Calculated properties

Compound	Space group	System	Functional	Remark	Local magnetic moment of the C defect atom along the cell's [μB]
rhodium aluminide (RhAl)	Pm-3m	substitutional C (C_Al) in the off-centre configuration	PBEsol	it's magnetic in only some functionals	0.00